DFT results

r²SCAN+rVV10 run on pristine (100) surface of TiN, reaction [C6H6N]* + W(CO)6 → [C6H6N]W(CO)5* + CO at a full inhibitor layer of aniline (bound by aniline → C6H6N* + ½ H2; 4.5 per nm²), in-plane cell area 1.78 nm² (remark: not checked against measurements; from a constrained structure, not a true saddle; its electronic state is in doubt) finished: activation barrier (from the adsorbed state) = 5.41 eV
HSE06-D3(BJ)//r²SCAN+rVV10 run on 4H-SiC(0001) slab with every top-layer silicon atom terminated by one hydrogen atom, reaction Si-H* + Hf(NEtMe)4 → Si-NEtMe* + HfH(NEtMe)3 (Hf(NEtMe)4 = tetrakis(ethylmethylamido)hafnium), in-plane cell area 1.56 nm² (remark: not checked against measurements; on the hexagonally stacked one of this polytype's two terraces) finished: reaction energy (from the separated reactants to the separated products) = 0.70 eV
transition-state theory on HSE06-D3(BJ)//r²SCAN+rVV10 run on amorphous HfO2 with 6.7 OH per nm², reaction O-H* + ZrCl4 → O-ZrCl3* + HCl at a full inhibitor layer of butanethiol (bound by BuSH + OH* → C4H9S* + H2O; 3.3 per nm²), less one molecule per cell,, 1.19 nm² cell, gas at 10 Pa (remark: not checked against measurements; an unconfirmed saddle; one patch of a glass that a learned potential made; with estimated vibrations) finished: Arrhenius activation energy of the reaction from the adsorbed state (250 °C) = 1.06 eV, log10 of the rate constant of the reaction from the adsorbed state in s⁻¹ (250 °C) = 2.9, log10 of the reverse rate constant in s⁻¹ (250 °C) = 12.5, log10 of the reaction probability per collision (250 °C) = 0.0
transition-state theory on rev-vdW-DF2//r²SCAN+rVV10 run on wurtzite CoO(0001) with 5.7 bridging OH per nm² (a model of native cobalt oxide), MoCl5 adsorbed on a full inhibitor layer of butylphosphonic acid (bound by BuPO3H2 → PC4H10O3* + H*; 2.8 per nm²), A = 1.40 nm², P = 10 Pa (remark: not checked against measurements; this method nearly closes the oxide's gap; with estimated vibrations) finished: log10 of the equilibrium fractional coverage by the intact molecule, ignoring reactions (400 °C) = -1.4
transition-state theory on r²SCAN+rVV10 run on amorphous RuO₂ film on Ru(0001) bearing 3.8 OH/nm² (model of the native oxide on Ru), reaction [C4H9O3P]H* + Ru(EtCp)2 → [C4H9O3P]Ru(EtCp)* + EtCpH (Ru(EtCp)2 = bis(ethylcyclopentadienyl)ruthenium) at a full inhibitor layer of butylphosphonic acid (bound by BuPO3H2 + OH* → PC4H10O3* + H2O; 3.8 per nm²), less one molecule per cell,, A = 1.57 nm², P = 10 Pa (remark: not checked against measurements; from a constrained structure, not a true saddle; its electronic state is in doubt; one patch of a glass that a learned potential made; the reference layer relaxed to a lower form; with estimated vibrations) finished: log10 of the net rate per site in s⁻¹, ignoring competing reactions (150 °C) = -16.8, log10 of the net rate per site in s⁻¹, ignoring competing reactions (250 °C) = -13.7, log10 of the net rate per site in s⁻¹, ignoring competing reactions (350 °C) = -11.6
HSE06-D3(BJ)//r²SCAN+rVV10 run on amorphous SiO2 with 4.1 OH per nm², reaction [C2H3O2]* + RuCpEt(CO)2 → [C2H3O2]Ru(C5H5)Et(CO)* + CO (RuCpEt(CO)2 = dicarbonyl(cyclopentadienyl)(ethyl)ruthenium) at a full inhibitor layer of acetic acid (bound by AcOH + OH* → C2H3O2* + H2O; 3.4 per nm²), 1.45 nm² cell (remark: not checked against measurements; one patch of a glass that a learned potential made; the slab has a lower form) finished: reaction energy (from the separated reactants to the adsorbed products) = 1.00 eV, reaction energy (from the separated reactants to the separated products) = 1.22 eV
transition-state theory on r²SCAN+rVV10 run on Si(100)-(2×1) with two H per dimer, one on each dimer atom, reaction Si-H* + MoOCl4 → Si-Cl* + MoHOCl3, A = 1.18 nm², P = 10 Pa (remark: this method missed its lab check on sticking probabilities; an electron probably moves on adsorption) finished: Arrhenius activation energy of the reaction from the adsorbed state (250 °C) = 0.83 eV, log10 of the prefactor of the reaction from the adsorbed state in s⁻¹ (250 °C) = 12.2, log10 of the rate constant of the reaction from the adsorbed state in s⁻¹ (250 °C) = 4.2
HSE06-D3(BJ)//r²SCAN+rVV10 run on a-MoO₃ surface (4.1 OH nm⁻²) representing the native oxide of molybdenum, reaction O-H* + Ru(EtCp)2 → O-Ru(EtCp)* + EtCpH (Ru(EtCp)2 = bis(ethylcyclopentadienyl)ruthenium) at a full inhibitor layer of bis(dimethylamino)dimethylsilane (bound by SiMe2(NMe2)2 + H* → SiC4H12N* + C2H7N; 2.0 per nm²), in-plane cell area 1.46 nm² (remark: not checked against measurements; a spectator ligand has slipped on or left its metal; one patch of a glass that a learned potential made) finished: reaction energy (from the separated reactants to the adsorbed products) = 2.29 eV